DFT results

Compound & Space group & Theory & Remark & Formation enthalpy [eV per atom] \\
\hline
In$_{2}$Cs$_{3}$I$_{5}$ & C2/m, No. 12 & DFT (PBEsol) & - & -1.22 \\
Mn3MoS8 & R-3m & hybrid DFT (HSE06) & doubtful: it includes the strain energy of another functional's geometry & -0.54 \\
MoHgSr$_{2}$O$_{6}$ & I4/m, No. 87 & hybrid DFT (HSE06) & - & -2.04 \\
AlCu$_{2}$Ca & P6$_{3}$/mmc, No. 194 & DFT (PBEsol) & - & -0.24 \\
InAuMg & F-43m, No. 216 & MS2 & - & -0.42 \\
GaCu$_{2}$Ag$_{4}$ & I4/mmm, No. 139 & r2SCAN-L & doubtful: it includes the strain energy of another functional's geometry & 0.13 \\
ordered Hf$_{2}$In$_{0.5}$Al$_{0.5}$ & P-6m2, No. 187 & RPA@r2SCAN & - & -0.17 \\
Ga$_{2}$Ba$_{2}$O$_{5}$ & Imma, No. 74 & MACE-MPA-0 (machine-learned potential) & - & -2.35 \\
ZrNi2Si2 & I4/mmm & RPA@r2SCAN & - & -0.75 \\
ordered CuGa$_{0.5}$Al$_{0.5}$S$_{2}$ & I-4, No. 82 & DFT-LDA & - & -0.82 \\
ZnAgCd$_{2}$ & Pm, No. 6 & hybrid DFT (HSE06) & - & -0.02 \\
Pt2NiRu5 & I4/mmm & DFT (r2SCAN) & - & 0.13 \\
SrYAg2 & P4/mmm & PET-OMAD-S (machine-learned potential) & - & -0.28 \\
AuK$_{3}$C$_{4}$N$_{4}$ & R3c, No. 161 & r2SCAN+D3(BJ)-ATM & - & -0.27 \\
In$_{4}$NiCoY$_{2}$ & Amm2, No. 38 & SOGGA11 & - & -0.46 \\
InYCu & P6$_{3}$/mmc, No. 194 & AM05 & - & -0.38 \\
RhPTe & P213 & DFT (r2SCAN) & - & -0.59 \\
NaMgAuF6 & P312 & DFT (r2SCAN) & - & -2.30 \\
Co$_{2}$RbP$_{2}$ & I4/mmm, No. 139 & RPA@r2SCAN & doubtful: it includes the strain energy of another functional's geometry & -0.49 \\
Sn$_{2}$PdLa$_{5}$ & I4/mmm, No. 139 & vdW-DF-C09 & doubtful: it includes the strain energy of another functional's geometry & -0.50 \\
TaTiGe2 & P2/m & optB88-vdW & - & -0.25 \\
NbTaSi & Fmmm, No. 69 & vdW-DF3-opt1 & - & -0.55 \\
ScAu4Sn & F-43m & optB88-vdW & - & -0.23 \\
Al$_{3}$GaBAs$_{5}$ & R3m, No. 160 & hybrid DFT (HSE06) & - & -0.35 \\
AuGa$_{2}$InAs$_{4}$ & Pmm2, No. 25 & AM05 & doubtful: it includes the strain energy of another functional's geometry & -0.11 \\
BaSrPb4As4 & P2/m & r2SCAN+rVV10+SOC & - & -0.65 \\
Rb$_{3}$HCl$_{2}$ & P-3m1, No. 164 & GAM & - & -1.31 \\
ordered Zr$_{0.5}$Ti$_{2.5}$ZnIn$_{2}$ & I4mm, No. 107 & PET-OMat-S (machine-learned potential) & - & -0.19 \\
Sb4O4TeS & Cmmm & DFT (PBEsol) & - & -0.85 \\
In5AlSb6 & P-4m2 & revTPSS & doubtful: it includes the strain energy of another functional's geometry & -0.03 \\
PtZr$_{2}$ & Immm, No. 71 & PET-OMat-S (machine-learned potential) & - & -0.71 \\
NaCdSb & P4/nmm & DFT (r2SCAN) & - & -0.43 \\